Calculated properties

KBiHg2F8 [Pmmm] / r²SCAN / energy separation ΔE to the next valence band 0.24 eV
C5H5BBrF4N [C2/c, No. 15] / r²SCAN+rVV10 / energy separation ΔE to the next valence band 0.13 eV